PBEsol+D3 run on CaSn4Se6 (Cmm2), (100) surface, 8.7 Å film finished: calculated Eg = 0.00 eV
SCAN+rVV10 run on Cu3Au-type Pt₃Sn finished: electronic density of states near the Fermi level (within about 0.4 eV) = 0.331 states/eV per atom
PET-OMat-S (machine-learned potential) run on MoSn₅ (I4/mcm, #140) finished: mean atomic volume = 24.4 Å^3/atom
HSE06 run on BaZnSe₂ (P4₂/m, #84), (101)-oriented surface, 4.3 Å film finished: calculated direct band gap = 3.023 eV
r²SCAN run on Y₂CrMoCSi₂ (Cm, #8) finished: a = 10.80 angstrom, length of lattice vector b = 3.769 angstrom, c lattice constant = 7.061 angstrom
r²SCAN run on La₂IrPt₃Si₄ (P4̄m2, #115), Ga substitutional on Pt (GaPt) (4-fold site), 1 in 12 finished: substitution energy = 1.52 eV
r²SCAN run on Sr2Rh2GeSi (P4mm), neutral Sr vacancy (next to 4 Rh and 4 Si), 24-atom cell finished: average outward relaxation of the first-neighbor shell around the defect = -0.001 angstrom, largest host-atom relaxation distance = 0.051 angstrom
HSE06 run on PdCo₂Ge₂ (P4/mbm, #127), (101)-oriented surface, 8.8 Å film finished: electronic density of states near the Fermi level (within about 0.2 eV) = 0.185 states/eV per atom, electron spin polarization in an energy window around EF = 13.36 %, max. atomic spin moment ms = 1.873 Bohr magnetons
PBEsol run on FePt₃Cu₄ (P1̄, #2) finished: mean atomic volume = 13.0 Å^3/atom
HSE06 run on beryllium oxide (BeO) (P6₃/m, #176), neutral H at an interstitial site (Hᵢ), 36-atom cell finished: largest host-atom relaxation distance = 0.012 angstrom
r²SCAN run on SnTeS₄, two-dimensional (2D) nanosheet finished: E_vac − E_CBM = 5.10 eV
r²SCAN run on Ti2MoGe2Si4 (C222) finished: mean atomic volume = 14.3 Å^3/atom
N12-SX run on Ba₂SnTe₃ (P3̄m1, #164), neutral Ba vacancy (VBa), 24-atom cell (remark: doubtful: the cell, or its vacuum, may be too small for this result) finished: calculated largest gap near EF = 0.760 eV, calculated highest occupied to lowest unoccupied eigenvalue gap = 0.623 eV
OFR2 run on La₅Rh₂Au (Fmmm, #69), Ag substitutional on Rh (AgRh), 1 in 8 (remark: doubtful: it includes the strain energy of another functional's geometry) finished: substitution energy = 1.31 eV
HSE06 run on In₅GaAl₂As₈ (Pm, #6) finished: calculated largest gap near EF = 0.909 eV, calculated highest occupied to lowest unoccupied eigenvalue gap = 0.909 eV
LDA run on In₅Sn₂Bi₄ (P2/m, #10), (001)-oriented surface, 11.0 Å film finished: calculated Eg = 0.00 eV
r2SCAN+rVV10 run on Ta₂WS₅Se (Cm, #8), two-dimensional (2D) nanosheet, 2 layers finished: calculated Eg = 0.00 eV
PET-MAD-S 1.6 (machine-learned potential) run on Sr4PSbICl (P2/m) finished: mean atomic volume = 35.4 Å^3/atom
rev-vdW-DF2 run on LiYB4H16 (P-42m), neutral H vacancy (site 2 of 3), 44-atom cell, from the pure elements finished: defect formation energy = 1.86 eV
r2SCAN+rVV10 run on Ni5Al (P-62m), (10-10) surface, 14.9 Å film finished: electronic density of states near the Fermi level (within about 0.2 eV) = 1.033 states/eV per atom, electron spin polarization in an energy window around EF = -54.34 %, max. atomic spin moment ms = 0.699 Bohr magnetons
HSE06 run on 4H-silicon carbide (P6₃mc, #186), As substitutional on C (AsC) (site 2 of 2), 1 in 36 (remark: doubtful: it includes the strain energy of another functional's geometry) finished: substitution energy = 4.70 eV
LDA run on HfTi₂N₂ (Immm, #71), (100)-oriented surface, 9.3 Å film finished: work function φ = 3.07 eV
r2SCAN+D3(BJ)-ATM run on TiTaPt₂Al₄ (Pmm2, #25) finished: electronic density of states near the Fermi level (within about 0.4 eV) = 0.592 states/eV per atom
HSEsol run on Nb₄SnC₂S (P6̄m2, #187) finished: electronic density of states near the Fermi level (within about 0.4 eV) = 0.362 states/eV per atom